DFT results

hexagonal Al3CuAu2Hf3 (No. 189) / HSE06 / density of states within about 0.2 eV of the Fermi level 0.247 states/eV per atom
tetragonal Pd2Cr3 (110) (No. 139), 7.8-Å-thick slab / HSE06 / density of states within about 0.2 eV of the Fermi level 0.634 states/eV per atom
monoclinic InCu2Pd8 (100) (No. 12), 13.2-Å-thick slab / r2SCAN+rVV10 (remark: doubtful) / density of states within about 0.2 eV of the Fermi level 0.832 states/eV per atom
V, thin (111)-oriented layer, t ≈ 8 Å, outermost V atoms replaced with W / PBEsol / density of states within about 0.2 eV of the Fermi level 1.070 states/eV per atom